| crystal | space group | method | remark | result | observed |
|---|---|---|---|---|---|
| GeSi7C7Sn | R3m | PET-OMAD-S (machine-learned potential) | - | elastic constant C44 67.76 GPa; Poisson's ratio (Hill average) 0.272; Vickers hardness (empirical estimate) 13.72 GPa | - |
| RbKTlFeO4 | I-4, tetragonal | N12 | not the ground state | elastic constant C44 23.34 GPa; highest zone-centre vibration of the computed cell 571.3 cm⁻¹; largest spin moment on one atom 3.625 μB; Poisson's ratio (Hill average) 0.364; longitudinal speed of sound in a polycrystal 3.469 km/s; transverse speed of sound in a polycrystal 1.604 km/s | - |
| YIr4Ge6 | I-42m, tetragonal | PET-OMat-S (machine-learned potential) | - | elastic constant C44 61.06 GPa; Poisson's ratio (Hill average) 0.314; longitudinal speed of sound in a polycrystal 4.620 km/s; transverse speed of sound in a polycrystal 2.405 km/s; elastic Debye temperature 304.4 K | - |
| Ta2RuNiSn2 | I-42d, tetragonal | MACE-MPA-0 (machine-learned potential) | - | elastic constant C44 49.43 GPa; Poisson's ratio (Hill average) 0.361; longitudinal speed of sound in a polycrystal 4.819 km/s; transverse speed of sound in a polycrystal 2.247 km/s; elastic Debye temperature 283.4 K | - |
| Hf3Zr3FeBi2 | P-62m, hexagonal | PET-OMat-S (machine-learned potential) | - | elastic constant C44 64.60 GPa; Poisson's ratio (Hill average) 0.287 | - |
| zircon-type YbAsO4 | - | MACE-MPA-0 (machine-learned potential) | - | elastic constant C44 27.08 GPa; Poisson's ratio (Hill average) 0.400; longitudinal speed of sound in a polycrystal 4.303 km/s; transverse speed of sound in a polycrystal 1.759 km/s; elastic Debye temperature 244.8 K | - |
| Mn2Cr3AlSe8 | R-3m | MACE-MPA-0 (machine-learned potential) | - | elastic constant C44 22.76 GPa; Poisson's ratio (Hill average) 0.336; longitudinal speed of sound in a polycrystal 4.486 km/s; transverse speed of sound in a polycrystal 2.230 km/s; elastic Debye temperature 266.6 K | - |
| RhPt2Ni5 | I4/mmm, tetragonal | MACE-MPA-0 (machine-learned potential) | - | elastic constant C44 126.5 GPa; highest zone-centre vibration of the computed cell 252.7 cm⁻¹; Poisson's ratio (Hill average) 0.309; longitudinal speed of sound in a polycrystal 5.209 km/s; transverse speed of sound in a polycrystal 2.739 km/s; elastic Debye temperature 390.7 K | - |
| RbLiTeCl6 | P312, trigonal | PET-OMat-S (machine-learned potential) | - | elastic constant C44 5.39 GPa; Poisson's ratio (Hill average) 0.309; longitudinal speed of sound in a polycrystal 2.772 km/s; transverse speed of sound in a polycrystal 1.457 km/s; elastic Debye temperature 152.2 K | - |
| IrRhCoNi | R3m, rhombohedral | MACE-MPA-0 (machine-learned potential) | - | elastic constant C44 104.5 GPa; Poisson's ratio (Hill average) 0.292; longitudinal speed of sound in a polycrystal 5.685 km/s; transverse speed of sound in a polycrystal 3.083 km/s; elastic Debye temperature 436.4 K | - |
| BaPt2Au3 | P6/mmm, hexagonal | PET-OMAD-S (machine-learned potential) | - | elastic constant C44 59.28 GPa; Poisson's ratio (Hill average) 0.334; longitudinal speed of sound in a polycrystal 3.437 km/s; transverse speed of sound in a polycrystal 1.716 km/s; elastic Debye temperature 209.8 K | - |
| Hf2GaC | R-3m | PET-MAD-S 1.6 (machine-learned potential) | - | elastic constant C44 73.17 GPa; Poisson's ratio (Hill average) 0.218; longitudinal speed of sound in a polycrystal 4.844 km/s; transverse speed of sound in a polycrystal 2.910 km/s; elastic Debye temperature 378.7 K | - |
| Hf2N | P-3m1, trigonal | PET-OMAD-S (machine-learned potential) | - | elastic constant C44 75.23 GPa; Poisson's ratio (Hill average) 0.273; longitudinal speed of sound in a polycrystal 4.614 km/s; transverse speed of sound in a polycrystal 2.577 km/s; elastic Debye temperature 345.5 K | - |
| La4Sn2O | I4/mmm, tetragonal | MACE-MPA-0 (machine-learned potential) | - | elastic constant C44 20.24 GPa; Poisson's ratio (Hill average) 0.283; longitudinal speed of sound in a polycrystal 3.671 km/s; transverse speed of sound in a polycrystal 2.019 km/s; elastic Debye temperature 216.3 K | - |
| WFePt2 | I4/mmm, tetragonal | MACE-MPA-0 (machine-learned potential) | - | elastic constant C44 170.7 GPa; Poisson's ratio (Hill average) 0.288; longitudinal speed of sound in a polycrystal 5.124 km/s; transverse speed of sound in a polycrystal 2.797 km/s; elastic Debye temperature 379.9 K | - |
| La2S3 | R-3c, rhombohedral | PET-MAD-S 1.6 (machine-learned potential) | - | elastic constant C44 19.05 GPa; Poisson's ratio (Hill average) 0.347; longitudinal speed of sound in a polycrystal 4.337 km/s; transverse speed of sound in a polycrystal 2.096 km/s; elastic Debye temperature 226.1 K | La2S3 (γ, Th3P4-defect structure, I-43d): Debye temperature 320 K |
| WCr2 | P6_3/mmc, hexagonal | PET-OMat-S (machine-learned potential) | - | elastic constant C44 40.61 GPa; Poisson's ratio (Hill average) 0.391; longitudinal speed of sound in a polycrystal 5.095 km/s; transverse speed of sound in a polycrystal 2.152 km/s; elastic Debye temperature 307.0 K | - |
| Zr3RhPd2Al3 | P-62m, hexagonal | PET-MAD-S 1.6 (machine-learned potential) | doubtful: it relaxed to a cell whose proportions differ from the given one's by over 8% | elastic constant C44 70.86 GPa; Poisson's ratio (Hill average) 0.370; longitudinal speed of sound in a polycrystal 5.237 km/s; transverse speed of sound in a polycrystal 2.382 km/s; elastic Debye temperature 307.8 K | - |
| K2Pb2Ge2O7 | P-3 | GGA-PBEsol | - | elastic constant C44 15.76 GPa; Poisson's ratio (Hill average) 0.282; longitudinal speed of sound in a polycrystal 3.573 km/s; transverse speed of sound in a polycrystal 1.970 km/s; elastic Debye temperature 251.1 K | - |
| Ba2TiSnO6 | P4/mmm | GAM | - | elastic constant C44 102.5 GPa; Poisson's ratio (Hill average) 0.233; longitudinal speed of sound in a polycrystal 6.422 km/s; transverse speed of sound in a polycrystal 3.788 km/s; elastic Debye temperature 518.0 K | - |
| MgScNO | P4/mmm | r2SCAN meta-GGA | - | elastic constant C44 160.6 GPa; Poisson's ratio (Hill average) 0.190; longitudinal speed of sound in a polycrystal 9.927 km/s; transverse speed of sound in a polycrystal 6.140 km/s; elastic Debye temperature 918.7 K | - |
| TiSi2C3 | P3m1, trigonal | PET-MAD-S 1.6+D3(BJ) (machine-learned potential) | - | elastic constant C44 78.29 GPa; Poisson's ratio (Hill average) 0.246 | - |
| ordered Ba1.5Ca0.5Mg | P4/mmm, tetragonal | PET-OMat-S (machine-learned potential) | - | elastic constant C44 12.56 GPa; Poisson's ratio (Hill average) 0.260; longitudinal speed of sound in a polycrystal 2.647 km/s; transverse speed of sound in a polycrystal 1.508 km/s; elastic Debye temperature 139.4 K | - |
| SnGeSiO6 | P312, trigonal | rigid-ion Morse (force field) | - | elastic constant C44 137.3 GPa; Poisson's ratio (Hill average) 0.268; longitudinal speed of sound in a polycrystal 8.517 km/s; transverse speed of sound in a polycrystal 4.797 km/s; elastic Debye temperature 739.9 K | - |
| SiSbSe3 | R-3, rhombohedral | SevenNet-0+D3(BJ) (machine-learned potential) | - | elastic constant C44 8.46 GPa; Poisson's ratio (Hill average) 0.290 | - |
| Ti3In2 | R-3m | PET-OMat-S (machine-learned potential) | - | elastic constant C44 49.50 GPa; Poisson's ratio (Hill average) 0.338; longitudinal speed of sound in a polycrystal 4.669 km/s; transverse speed of sound in a polycrystal 2.311 km/s; elastic Debye temperature 288.8 K | - |
| Cs2AlH5 | P4/mmm, tetragonal | SevenNet-l3i5 (machine-learned potential) | - | elastic constant C44 14.36 GPa; highest zone-centre vibration of the computed cell 1358 cm⁻¹; Poisson's ratio (Hill average) 0.203; longitudinal speed of sound in a polycrystal 3.317 km/s; transverse speed of sound in a polycrystal 2.025 km/s; elastic Debye temperature 244.0 K | - |
| Zr3Co2Cu3 | P-62m, hexagonal | EAM (force field) | doubtful: it relaxed to a cell whose proportions differ from the given one's by over 8% | elastic constant C44 89.68 GPa; Poisson's ratio (Hill average) 0.357; longitudinal speed of sound in a polycrystal 4.949 km/s; transverse speed of sound in a polycrystal 2.334 km/s; elastic Debye temperature 315.4 K | - |
| HgZnSn2Sb4 | I-4 | PET-OMat-S (machine-learned potential) | - | elastic constant C44 22.79 GPa; Poisson's ratio (Hill average) 0.311 | - |
| In4AlSb5 | I-4m2 | PET-OMat-S (machine-learned potential) | - | elastic constant C44 26.15 GPa; Poisson's ratio (Hill average) 0.298; Vickers hardness (empirical estimate) 2.865 GPa; longitudinal speed of sound in a polycrystal 3.572 km/s; transverse speed of sound in a polycrystal 1.916 km/s; elastic Debye temperature 194.4 K | - |
| Al2SnSe | I-42d, tetragonal | GGA-PBEsol | - | elastic constant C44 31.16 GPa; highest zone-centre vibration of the computed cell 335.9 cm⁻¹; Poisson's ratio (Hill average) 0.294; longitudinal speed of sound in a polycrystal 4.602 km/s; transverse speed of sound in a polycrystal 2.484 km/s; elastic Debye temperature 276.3 K | - |
| Sc4Zn | I4/mmm, tetragonal | PET-OMat-S (machine-learned potential) | - | elastic constant C44 41.78 GPa; Poisson's ratio (Hill average) 0.284; longitudinal speed of sound in a polycrystal 5.075 km/s; transverse speed of sound in a polycrystal 2.787 km/s; elastic Debye temperature 327.6 K | - |